Simulation summary

- CuCoSi2 in Pmn2_1, orthorhombic: DFT (PBE) D_calc 5.902 g/cm³, avg. NN distance rNN 2.294 angstrom, unit-cell edge length a 3.390 angstrom, b-axis lattice constant 5.210 angstrom, cell parameter along the c axis 5.693 angstrom, ⟨d⟩ from the Cu site to its 10 NNs 2.523 angstrom
- In2GaN3 in Imm2: DFT (PBE) D_calc 6.497 g/cm³, avg. NN distance rNN 2.044 angstrom, unit-cell edge length a 3.439 angstrom, b-axis lattice constant 10.36 angstrom, cell parameter along the c axis 4.898 angstrom, ⟨d⟩ from the N site to its 4 NNs 2.117 angstrom
- Pb9SnSi6 in P3m1, trigonal: DFT (PBE) D_calc 6.765 g/cm³, avg. NN distance rNN 2.752 angstrom, unit-cell edge length a 4.313 angstrom, cell parameter along the c axis 32.78 angstrom, ⟨d⟩ from the Pb site to its 4 NNs 2.939 angstrom
- Mn2PtNi5 in P4/mmm: DFT (PBEsol) D_calc 10.84 g/cm³, avg. NN distance rNN 2.492 angstrom, unit-cell edge length a 3.590 angstrom, cell parameter along the c axis 7.113 angstrom, ⟨d⟩ from the Mn site to its 12 NNs 2.531 angstrom
- hexagonal Na3Sb in P63/mmc: DFT (PBEsol) D_calc 2.732 g/cm³, avg. NN distance rNN 3.109 angstrom, unit-cell edge length a 5.318 angstrom, cell parameter along the c axis 9.464 angstrom, ⟨d⟩ from the Sb site to its 11 NNs 3.294 angstrom [experiment: density 2.67 g/cm³ (hexagonal, calculated density), a = 5.355, c = 9.496 Å (Na3As type)]
- Mg2STe in R3m: DFT (PBEsol) D_calc 3.140 g/cm³, avg. NN distance rNN 2.535 angstrom, unit-cell edge length a 4.256 angstrom, cell parameter along the c axis 21.07 angstrom, ⟨d⟩ from the Mg site to its 4 NNs 2.623 angstrom
- Ti2MgS2Se2 in C2/m, monoclinic: DFT (PBEsol) D_calc 4.399 g/cm³, avg. NN distance rNN 2.493 angstrom, unit-cell edge length a 13.55 angstrom, b-axis lattice constant 3.454 angstrom, cell parameter along the c axis 5.998 angstrom, β (conventional cell) 113.1 deg
- FeCoNi in P3m1: DFT (PBEsol) D_calc 9.042 g/cm³, avg. NN distance rNN 2.456 angstrom, unit-cell edge length a 2.456 angstrom, cell parameter along the c axis 6.096 angstrom, ⟨d⟩ from the Ni site to its 12 NNs 2.463 angstrom
- double perovskite TiCa2SiO6, +2.4% uniaxial strain along [001]: DFT (PBE) D_calc 3.949 g/cm³, avg. NN distance rNN 1.978 angstrom, shortest Ti–X distance (X in the first shell) 1.938 angstrom, longest Ti–X distance (X = first-shell neighbor) 1.993 angstrom, mean lateral strain ε_lat -0.616 %
- Pb2Bi2O5 in P21/c: DFT (PBE) D_calc 8.906 g/cm³, avg. NN distance rNN 2.198 angstrom, unit-cell edge length a 7.316 angstrom, cell parameter along the c axis 6.335 angstrom, β (conventional cell) 100.2 deg, ⟨d⟩ from the Pb site to its 5 NNs 2.599 angstrom [experiment: Pb2Bi2O5 (phase not stated): density 9 g/cm³]
- Hg4SeS3 in P-43m, cubic: DFT (PBEsol) D_calc 7.717 g/cm³, avg. NN distance rNN 2.565 angstrom, unit-cell edge length a 5.947 angstrom, ⟨d⟩ from the Hg site to its 4 NNs 2.576 angstrom
- Bi2O2S in I4/mmm, tetragonal: DFT (PBEsol) D_calc 9.237 g/cm³, avg. NN distance rNN 2.477 angstrom, unit-cell edge length a 3.816 angstrom, cell parameter along the c axis 11.90 angstrom, ⟨d⟩ from the S site to its 20 NNs 3.451 angstrom
- W2Se3Te in P-3m1, trigonal: PBE+D3(BJ) D_calc 9.700 g/cm³, avg. NN distance rNN 2.569 angstrom, unit-cell edge length a 3.332 angstrom, cell parameter along the c axis 26.07 angstrom, ⟨d⟩ from the W site to its 6 NNs 2.583 angstrom
- WC in P6_3mc, hexagonal: r2SCAN meta-GGA D_calc 12.92 g/cm³, avg. NN distance rNN 1.978 angstrom, unit-cell edge length a 3.122 angstrom, cell parameter along the c axis 5.966 angstrom, ⟨d⟩ from the C site to its 4 NNs 2.042 angstrom [experiment: WC (hexagonal, P-6m2): density 15.72 g/cm³]
- Zn2CdHgS4 in P-42m: DFT (PBE) D_calc 5.140 g/cm³, avg. NN distance rNN 2.423 angstrom, unit-cell edge length a 5.656 angstrom, cell parameter along the c axis 5.776 angstrom, ⟨d⟩ from the S site to its 4 NNs 2.470 angstrom
- WRe3O12 in Pmm2: rev-vdW-DF2 D_calc 7.764 g/cm³, avg. NN distance rNN 1.821 angstrom, unit-cell edge length a 3.772 angstrom, b-axis lattice constant 3.786 angstrom, cell parameter along the c axis 13.99 angstrom, ⟨d⟩ from the Re site to its 5 NNs 1.886 angstrom
- AlGa4P5 in I-4, tetragonal: DFT (PBEsol) D_calc 3.794 g/cm³, avg. NN distance rNN 2.356 angstrom, unit-cell edge length a 8.607 angstrom, cell parameter along the c axis 5.444 angstrom, ⟨d⟩ from the P site to its 4 NNs 2.357 angstrom
- LiGe in Immm, orthorhombic: r2SCAN meta-GGA D_calc 3.332 g/cm³, avg. NN distance rNN 2.450 angstrom, unit-cell edge length a 4.290 angstrom, b-axis lattice constant 5.552 angstrom, cell parameter along the c axis 6.660 angstrom, mean first-shell distance at the Ge site 2.311 angstrom [experiment: LiGe (I41/a): density 3.75 g/cm³]
- VTaO5 in Pm, monoclinic: DFT (PBE) D_calc 5.728 g/cm³, avg. NN distance rNN 1.830 angstrom, unit-cell edge length a 3.838 angstrom, b-axis lattice constant 3.679 angstrom, cell parameter along the c axis 6.520 angstrom, β (conventional cell) 100.9 deg
- double perovskite InKCs2F6: DFT (PBE) D_calc 4.197 g/cm³, avg. NN distance rNN 2.410 angstrom, unit-cell edge length a 9.453 angstrom, ⟨d⟩ from the K site to its 6 NNs 2.614 angstrom
- SiPBr in Ima2, orthorhombic: PBE+D3(BJ) D_calc 2.935 g/cm³, avg. NN distance rNN 2.260 angstrom, unit-cell edge length a 5.734 angstrom, b-axis lattice constant 4.908 angstrom, cell parameter along the c axis 11.18 angstrom, ⟨d⟩ from the Br site to its 2 NNs 2.480 angstrom
- CdNi2O4 in I41/a: DFT (PBEsol) D_calc 6.442 g/cm³, avg. NN distance rNN 1.912 angstrom, unit-cell edge length a 6.063 angstrom, cell parameter along the c axis 8.241 angstrom, minimum nearest-neighbour distance for Ni 1.874 angstrom
- Hf2BiKO6 in P4/mmm, tetragonal: DFT (PBE) D_calc 8.207 g/cm³, avg. NN distance rNN 2.229 angstrom, unit-cell edge length a 4.138 angstrom, cell parameter along the c axis 8.284 angstrom, ⟨d⟩ from the Bi site to its 12 NNs 2.812 angstrom
- NaCl-type SnSe: DFT (PBE) D_calc 5.892 g/cm³, avg. NN distance rNN 3.031 angstrom, unit-cell edge length a 6.063 angstrom, ⟨d⟩ from the Sn site to its 6 NNs 3.031 angstrom [experiment: a = 6.02 Å (halite, 298 K); SnSe (orthorhombic, Pnma): density 6.18 g/cm³]